When Sc2CoPt3Ag2 (space group Fmmm, no. 69) is calculated with PBEsol, the average DOS within approximately ±0.4 eV of the Fermi level is 0.533 states/eV per atom, the DOS spin polarization near EF is -59.69 %, the G_VRH is 80.67 GPa, the E_VRH is 209.5 GPa, the maximum zone-centre phonon frequency ω_max of the modelled cell is 251.2 cm⁻¹ and the largest on-site spin moment is 0.762 Bohr magnetons. When Al3GaN2As2 (space group Amm2, no. 38) is calculated with r2SCAN, the average DOS within approximately ±0.4 eV of the Fermi level is 0.143 states/eV per atom. We ran r2SCAN+SOC on Zr2TaRu6In3 (space group Cmmm, no. 65) and found that its average DOS within approximately ±0.4 eV of the Fermi level is 0.478 states/eV per atom. We ran r2SCAN+rVV10 on magnetite (Fe3O4) (-3% axial strain in the [001] direction) and found that its average DOS within approximately ±0.4 eV of the Fermi level is 0.464 states/eV per atom, its DOS spin polarization near EF is -99.78 %, its largest on-site spin moment is 3.947 Bohr magnetons, its E_strained − E_unstrained is 3.835 meV atom⁻¹ and its uniaxial stress σ (positive in tension) is -3.683 GPa. In the lab, unstrained Fe3O4 (Fd-3m) shows an ordered moment of 3.82 μB (single crystal, for Fe, 298 K, A (tetrahedral) site, 1.2% Ti, room temperature uncertain). When TiPd3Si8 (space group Pm-3m, no. 221) (in the NiPd3Si8 lattice) is calculated with r2SCAN, the average DOS within approximately ±0.4 eV of the Fermi level is 0.343 states/eV per atom. We ran LDA on Sc2IrNi (space group Cmmm, no. 65) and found that its average DOS within approximately ±0.4 eV of the Fermi level is 0.572 states/eV per atom. When Mn4Zn3GaPb4 (space group Amm2, no. 38) is calculated with LDA (remark: not the ground state), the average DOS within approximately ±0.4 eV of the Fermi level is 0.642 states/eV per atom, the DOS spin polarization near EF is -36.30 % and the largest on-site spin moment is 3.733 Bohr magnetons. We ran r2SCAN on Hf2Ta3MoC6 (space group P-3m1, no. 164) and found that its average DOS within approximately ±0.4 eV of the Fermi level is 0.319 states/eV per atom. When Sc6CoNi3Zn2 (space group I4mm, no. 107) (ε_biax = +1.6% in the (001) plane, all other strains zero) is calculated with r2SCAN+rVV10, the average DOS within approximately ±0.4 eV of the Fermi level is 0.645 states/eV per atom, the E_strained − E_unstrained is 6.412 meV atom⁻¹ and the mean in-plane stress σ∥ (positive = tensile) is 3.827 GPa. We ran MS0 on BaGaSi (space group P4/nmm, no. 129) and found that its average DOS within approximately ±0.4 eV of the Fermi level is 0.381 states/eV per atom. When Ba4Mg4Cu3Ag (space group I4mm, no. 107) is calculated with r2SCAN+SOC, the average DOS within approximately ±0.4 eV of the Fermi level is 0.707 states/eV per atom. We ran r2SCAN+SOC on MoCuAl (space group P4/nmm, no. 129) and found that its average DOS within approximately ±0.4 eV of the Fermi level is 0.381 states/eV per atom.